DFT results

SnCd₃Pb₂S₆ (#156)
functional: TM
calculated lowest direct band-gap energy E_dir: 0.657 eV

Pb₂B₂SiO₇ (#113), at the lattice parameters of Ca₂B₂SiO₇
functional: vdW-DF3-opt2
calculated lowest direct band-gap energy E_dir: 3.427 eV

CdNaI₃ (#148), +2% biaxial (0001) strain at constant perpendicular cell length
functional: vdW-DF2
calculated lowest direct band-gap energy E_dir: 1.616 eV

HfSrBaS₄ (#65), biaxial ε∥ = -0.5%, (001) plane
functional: r²SCAN
calculated lowest direct band-gap energy E_dir: 1.028 eV

AlGaMgSe₂STe (#1)
functional: HSE
calculated lowest direct band-gap energy E_dir: 2.944 eV
reciprocal of the direction-averaged inverse hole effective mass: 1.041 m_e

Al₂Ga₃InN₆ (#21), biaxial ε∥ = -2%, (001) plane
functional: Hartree-Fock
calculated lowest direct band-gap energy E_dir: 10.57 eV

SnPb₂STe₂ (#139), pressure: 1.5 GPa
functional: GGA-PBEsol
remark: doubtful: the gap is so narrow that the bands may be crossed or inverted
calculated lowest direct band-gap energy E_dir: 0.054 eV

C₅H₈F₄N₂O (#15), +1.5% biaxial (001) strain at constant perpendicular cell length
functional: rVV10
calculated lowest direct band-gap energy E_dir: 3.650 eV

LaScAl2O6 (P4/mmm), at 6 GPa
functional: GGA-PBEsol
calculated lowest direct band-gap energy E_dir: 2.546 eV

Al₃GaIn₃N₇ (#160)
functional: HSE
calculated lowest direct band-gap energy E_dir: 1.667 eV

YCa₃NP₂ (#71)
functional: HSE
calculated lowest direct band-gap energy E_dir: 1.676 eV

hexagonal Ge₂Bi₂Te₅, biaxial ε∥ = -2.4%, (0001) plane
functional: GGA-PBEsol
calculated lowest direct band-gap energy E_dir: 0.744 eV

Al₃In₃P₂Sb₃As (#1), at the lattice parameters of In₃Ga₃P₂Sb₃As
functional: HSE
calculated lowest direct band-gap energy E_dir: 1.104 eV

ZrAs₂O₆F₂ (#164), [0001] axis strained uniaxially by +2.4%
functional: B1WC
calculated lowest direct band-gap energy E_dir: 5.645 eV

Ga6Al2Se5S3 (P3m1), +3% biaxial strain in the (0001) plane, other dimensions held
functional: HSE06+D3
calculated lowest direct band-gap energy E_dir: 1.776 eV
reciprocal of the direction-averaged inverse hole effective mass: 0.801 m_e
E(ε) − E(0): 16.28 meV/atom
average in-plane normal stress (+ tensile, − compressive): 3.500 GPa

C₈H₁₂O₄ (#2)
functional: HSE06+D3(BJ)
calculated lowest direct band-gap energy E_dir: 5.139 eV